{"formula": "HfZrS4", "sg": "C2/m", "xc": "HSE06@PBE", "calculated E_g (direct) [eV]": 1.682}
{"formula": "Cu₂SnMoS₆", "sg": "R3", "case": "neutral Mo-on-Cu antisite defect (6-fold site), relative to the pure elements, supercell of 30 atoms", "xc": "GGA-PBE", "formation enthalpy [eV]": -0.83}
{"formula": "titanium aluminide (TiAl)", "sg": "P6̄m2", "xc": "GGA-PBEsol", "electronic DOS in a window of about ±0.2 eV centered on the Fermi energy [states/eV per atom]": 1.282, "mean Fermi velocity ⟨v_F⟩ [10⁵ m/s]": 2.913}
{"formula": "MnFe2Co", "sg": "Imm2", "xc": "MEAM (force field)", "min. optical phonon freq. at Γ (imag. as negative) [cm-1]": 86.25}